PW91 gives cubic LiAgBa2F6 [Fm-3m] (remark: doubtful: the cell and its end members may not have kept one structure) a mixing energy relative to LiBaF3 and AgBaF3 in the Pm-3m structure of -20.45 meV/atom.